Simulation summary

Mg randomly substituted for Al in CuAl₂ (#140) (defect-to-lattice-site ratio 2.9:100, corresponding to 4% of the aluminum positions) was studied in PBEsol, where its density equals 4.46 g/cm³ and its volume change from the perfect crystal with as many sites (uncertain by 0.5 points or more) equals 0.5 %. Within PBEsol, randomly placed interstitial F atoms in Ta (Im-3m) (3.0 per 100 lattice sites) is found to have a density of 16.9 g/cm³ and a volume change from the perfect crystal with as many sites (uncertain by 0.5 points or more) of 1.7 %.